Calculations on Al2 I6 Sn1 (space group R3, No. 146) with HSE06+D3 yield a density ρ of 3.982 g cm⁻³, a mean distance to the closest neighbouring atom of 2.644 angstrom, a lattice constant a of 7.456 angstrom, a c-axis lattice parameter of 24.27 angstrom and an average distance from Al to its 4 nearest neighbors of 2.570 angstrom.

With r²SCAN, we obtain for Bi1 Br6 Rb1 Sr1 (space group P312, No. 149) a density ρ of 3.804 g cm⁻³, a mean distance to the closest neighbouring atom of 2.964 angstrom, a lattice constant a of 7.709 angstrom, a c-axis lattice parameter of 7.306 angstrom and an average distance from the Rb site to its 6 nearest neighbors of 3.462 angstrom.

Calculations on InAl2P2Sb (space group P3m1) with GGA-PBEsol yield a density ρ of 3.984 g cm⁻³, a mean distance to the closest neighbouring atom of 2.471 angstrom, a lattice constant a of 4.071 angstrom, a c-axis lattice parameter of 10.23 angstrom and an average distance from the In site to its 4 nearest neighbors of 2.658 angstrom.

Calculations on Ca1 O3 Ta1 (space group R3c, No. 161) with r²SCAN yield a density ρ of 7.238 g cm⁻³, a mean distance to the closest neighbouring atom of 2.092 angstrom, a lattice constant a of 5.616 angstrom, a c-axis lattice parameter of 13.56 angstrom and an average distance from the Ta site to its 6 nearest neighbors of 2.021 angstrom.

Calculations on Al1 Ni2 Pt2 (space group C2/m, No. 12) with r²SCAN yield a density ρ of 13.65 g cm⁻³, a mean distance to the closest neighbouring atom of 2.534 angstrom, an average distance from Ni to its 12 nearest neighbors of 2.634 angstrom and an average distance from Pt to its 12 nearest neighbors of 2.653 angstrom.

With r²SCAN, we obtain for RbCdP (space group P-6m2) a density ρ of 4.183 g cm⁻³, a mean distance to the closest neighbouring atom of 2.933 angstrom, a lattice constant a of 4.409 angstrom, a c-axis lattice parameter of 5.397 angstrom and an average distance from the Rb site to its 12 nearest neighbors of 3.710 angstrom.

With r²SCAN, we obtain for Ba2SbBr (space group R-3m) a density ρ of 4.627 g cm⁻³, a mean distance to the closest neighbouring atom of 3.462 angstrom, a lattice constant a of 5.025 angstrom, a c-axis lattice parameter of 23.45 angstrom and an average distance from the Ba site to its 6 nearest neighbors of 3.500 angstrom.

With r²SCAN, we obtain for Br1 Ca1 Cl1 O2 Sr2 (space group I4mm, No. 107) a density ρ of 4.052 g cm⁻³, a mean distance to the closest neighbouring atom of 2.534 angstrom, a lattice constant a of 4.401 angstrom, a c-axis lattice parameter of 15.35 angstrom and an average distance from the Ca site to its 4 nearest neighbors of 2.201 angstrom.

With GGA-PBEsol, we obtain for Ba2Al3Sn (space group Pmm2) a density ρ of 4.253 g cm⁻³, a mean distance to the closest neighbouring atom of 2.955 angstrom, a lattice constant a of 4.592 angstrom, a unit cell dimension b of 5.074 angstrom, a c-axis lattice parameter of 7.948 angstrom and an average distance from the Al site to its 3 nearest neighbors of 2.632 angstrom.

With HSE06, we obtain for Ca1 Ge1 O8 Si1 Sr3 (space group C2, No. 5) a density ρ of 4.177 g cm⁻³, a mean distance to the closest neighbouring atom of 1.910 angstrom, a lattice constant a of 6.452 angstrom, a unit cell dimension b of 10.24 angstrom, a c-axis lattice parameter of 7.156 angstrom and a conventional unit cell angle β of 116.7 deg.

Calculations on Al2 B1 Nd1 Os2 (space group P4/mmm, No. 123) with GGA-PBEsol (remark: doubtful) yield a density ρ of 10.11 g cm⁻³, a c-axis lattice parameter of 5.523 angstrom and an average distance from the Nd site to its 2 nearest neighbors of 2.762 angstrom.

Calculations on O8 Pb1 Si1 Sn2 (space group Cmmm, No. 65) with r²SCAN yield a density ρ of 7.319 g cm⁻³, a mean distance to the closest neighbouring atom of 1.924 angstrom, a lattice constant a of 6.557 angstrom, a unit cell dimension b of 6.607 angstrom, a c-axis lattice parameter of 6.292 angstrom and an average distance from the Pb site to its 6 nearest neighbors of 2.153 angstrom.

Calculations on Ca2AgAlTe4 (space group I-42m) with r²SCAN yield a density ρ of 4.036 g cm⁻³, a mean distance to the closest neighbouring atom of 2.769 angstrom, a lattice constant a of 6.642 angstrom, a c-axis lattice parameter of 13.53 angstrom and an average distance from the Ca site to its 4 nearest neighbors of 3.046 angstrom.

With r²SCAN, we obtain for Ag3Sn (space group P63/mmc) a density ρ of 9.741 g cm⁻³, a mean distance to the closest neighbouring atom of 2.952 angstrom, a lattice constant a of 6.026 angstrom, a c-axis lattice parameter of 4.795 angstrom and an average distance from the Ag site to its 12 nearest neighbors of 2.984 angstrom. Measurements on it find a = 2.98 Å (hcp). Measurements on Ag3Sn (Pmmn) find a density of 9.83 g/cm³ (aged filings).

Calculations on Ag1 Ge1 N1 O1 (space group Pmmn, No. 59) with r²SCAN yield a density ρ of 7.471 g cm⁻³, a mean distance to the closest neighbouring atom of 2.030 angstrom, a lattice constant a of 2.904 angstrom, a unit cell dimension b of 3.860 angstrom, a c-axis lattice parameter of 8.349 angstrom and an average distance from the Ag site to its 6 nearest neighbors of 2.698 angstrom.

Calculations on HfTiMnCo (space group P4mm) with r²SCAN yield a density ρ of 9.984 g cm⁻³, a mean distance to the closest neighbouring atom of 2.609 angstrom, a lattice constant a of 3.053 angstrom, a c-axis lattice parameter of 6.069 angstrom and an average distance from the Co site to its 14 nearest neighbors of 2.825 angstrom.

With r²SCAN, we obtain for Lu2 O6 Sc1 Sn3 (space group C2/m, No. 12) a density ρ of 7.344 g cm⁻³, a mean distance to the closest neighbouring atom of 2.189 angstrom, a lattice constant a of 5.728 angstrom, a unit cell dimension b of 9.914 angstrom, a c-axis lattice parameter of 7.011 angstrom and a conventional unit cell angle β of 105.8 deg.

With r²SCAN, we obtain for Mo2 Si1 (space group I4/mmm, No. 139) a density ρ of 8.447 g cm⁻³, a mean distance to the closest neighbouring atom of 2.658 angstrom, a lattice constant a of 3.158 angstrom, a c-axis lattice parameter of 8.671 angstrom and an average distance from the Si site to its 14 nearest neighbors of 2.836 angstrom.

With HSE06, we obtain for Cu4 S7 Se1 Si2 Zn2 (space group Pm, No. 6) a density ρ of 4.132 g cm⁻³, a mean distance to the closest neighbouring atom of 2.216 angstrom, a lattice constant a of 6.191 angstrom, a unit cell dimension b of 7.384 angstrom, a c-axis lattice parameter of 6.544 angstrom and a conventional unit cell angle β of 90.28 deg.

Calculations on Rh2Al3 (space group P-3m1) with r²SCAN yield a density ρ of 6.237 g cm⁻³, a mean distance to the closest neighbouring atom of 2.500 angstrom, a lattice constant a of 4.160 angstrom, a c-axis lattice parameter of 5.094 angstrom and an average distance from the Rh site to its 11 nearest neighbors of 2.650 angstrom.

With GGA-PBEsol, we obtain for BaCuYSe3 (space group P21/m) a density ρ of 5.609 g cm⁻³, a mean distance to the closest neighbouring atom of 2.707 angstrom, a lattice constant a of 8.698 angstrom, a unit cell dimension b of 4.093 angstrom, a c-axis lattice parameter of 9.091 angstrom and a conventional unit cell angle β of 105.6 deg.

Calculations on P1 Ta1 Te1 (space group C2/m, No. 12) with r²SCAN yield a density ρ of 9.459 g cm⁻³, a mean distance to the closest neighbouring atom of 2.679 angstrom and an average distance from Te to its 4 nearest neighbors of 2.929 angstrom.

With r2SCAN+D3(BJ), we obtain for GeTeI (space group P-1) a density ρ of 4.923 g cm⁻³, a mean distance to the closest neighbouring atom of 2.528 angstrom and an average distance from Ge to its 4 nearest neighbors of 2.547 angstrom.

Calculations on Co1 Cu1 Si2 Sr2 (space group P$\bar{4}$m2, No. 115) with r²SCAN yield a density ρ of 4.111 g cm⁻³, a mean distance to the closest neighbouring atom of 2.620 angstrom, a lattice constant a of 4.024 angstrom, a c-axis lattice parameter of 8.828 angstrom and an average distance from the Cu site to its 4 nearest neighbors of 2.338 angstrom.